DFT results

BaMgSr2 (P4/mmm, tetragonal) / BLYP / D(E) averaged from about 0.2 eV below to about 0.2 eV above EF: 1.347 states/eV per atom / mean Fermi velocity ⟨vF⟩: 2.626 10⁵ m/s
Sn7C (Amm2) / DFT-PBEsol / lowest zone-center optical phonon frequency (negative if imaginary): 17.92 cm⁻¹
AlZr3Ti2 (P4/mmm) / DFT (LDA) / D(E) averaged from about 0.2 eV below to about 0.2 eV above EF: 1.270 states/eV per atom
NaMnCl3 (R-3), -3% biaxial strain in the (11-20) plane / r2SCAN+rVV10 / largest atomic spin magnetic moment: 4.566 μ_B
CdSnS2 (C2/m), +1.2% biaxial strain in the (001) plane / CHGNet 0.3.0 (machine-learned potential) / total energy per atom referenced to zero strain: 0.949 meV per atom / avg. in-plane stress (+ = tension): 0.503 GPa
Ba2LaO6Zr (C2/m, monoclinic), at 4 GPa / DFT-PBEsol (remark: without LO-TO splitting) / maximum zone-center phonon frequency (no LO-TO splitting): 698 cm⁻¹
Ag2GeHgSe2Te2 (Fmm2, orthorhombic), under uniaxial strain of -3% in the [100] direction / PET-MAD-S 1.6 (machine-learned potential) / lowest zone-center optical phonon frequency (negative if imaginary): 18.92 cm⁻¹
Bi2PY3 (P-3m1, trigonal) / DFT (LDA) (remark: doubtful: it includes the strain energy of another functional's geometry) / formation energy per atom: -1.2 eV per atom
Tl2HgSiSe4 (I-42m), +2.4% shear strain between [110] and [001] / SevenNet-0 (machine-learned potential) / total energy per atom referenced to zero strain: 0.108 meV per atom / stress in shear: 0.054 GPa
ordered Mg0.75Cd0.25O (Pmmm, orthorhombic), uniaxial ε_[100] = +1.5%, ε⊥ = 0 / DFT-PBEsol / total energy per atom referenced to zero strain: 2.008 meV per atom / longitudinal stress in uniaxial tension (+) or compression (−): 4.052 GPa
ordered Mo0.5W0.5O3 (P4/n, tetragonal) / DFT-r2SCAN / volume per atom: 14 Å³ per atom
Ca2N2H (C2/c) / DFT-r2SCAN / formation energy per atom: -0.7 eV per atom
CsF6LiSn (P312, trigonal) / DFT-PBEsol / electron effective mass m*: 0.76 m_0
AlCoIrTa (Pmmm, orthorhombic), constrained to the TaRuIrAl lattice / MACE-MPA-0 (machine-learned potential) (remark: without LO-TO splitting) / maximum zone-center phonon frequency (no LO-TO splitting): 286 cm⁻¹
Rh2Ta5 (I4/mmm, tetragonal) / SevenNet-0 (machine-learned potential) / compression modulus: 210 GPa
BInSb2 (P-4m2, tetragonal), under uniaxial strain of +0.8% in the [001] direction / DFT-PBEsol / volume per atom: 25 Å³ per atom